DFT results

copper zinc aluminum telluride CuZn2AlTe4 in I-42m by r²SCAN => formation energy per atom -0.5 eV atom⁻¹
Mg7ZnO8 in Pmmm by GGA-PBEsol => formation energy per atom -2.6 eV atom⁻¹